Computed values

compound	space group	system	method	remark	result
tetragonal WO3	P4/ncc	O vacancy, site 4c at 0.25 0.25 0.5	r2SCAN with HSE06 band edges	further charges may be stable; The perfect crystal gains by a distortion that a defect or a carrier set off in the larger supercell, so it is probably unstable at 0 K, and these numbers are for the undistorted form	(2+/+) thermodynamic transition level above the valence band edge 2.35 eV; (2+/+) thermodynamic transition level below the conduction band edge 0.00 eV; (+/0) thermodynamic transition level above the valence band edge 2.35 eV; (+/0) thermodynamic transition level below the conduction band edge 0.00 eV
La2GaN3	C2/c	Ga on N's site, site 4e at 0 0.99 0.25	DD-RSH-CAM	further charges may be stable	(4+/0) thermodynamic transition level above the valence band edge 1.64 eV; (4+/0) thermodynamic transition level below the conduction band edge 1.08 eV; (0/-) thermodynamic transition level above the valence band edge 1.91 eV; (0/-) thermodynamic transition level below the conduction band edge 0.81 eV; (-/2-) thermodynamic transition level above the valence band edge 2.40 eV; (-/2-) thermodynamic transition level below the conduction band edge 0.32 eV
cubic PtIn6Ge2O9	#225	V(O), Wyckoff position 4b at (0.5, 0.5, 0.5)	HSE06	further charges may be stable	(2+/+) thermodynamic transition level above the valence band edge 1.66 eV; (2+/+) thermodynamic transition level below the conduction band edge 0.88 eV; (+/0) thermodynamic transition level above the valence band edge 1.99 eV; (+/0) thermodynamic transition level below the conduction band edge 0.55 eV
monoclinic bismuth oxide	#14	Pb(Bi), 4e Wyckoff site, (x, y, z) = (0.21, 0.59, 0.07)	r2SCAN with HSE06 band edges	further charges may be stable	(+/-) thermodynamic transition level above the valence band edge 0.62 eV; (+/-) thermodynamic transition level below the conduction band edge 2.71 eV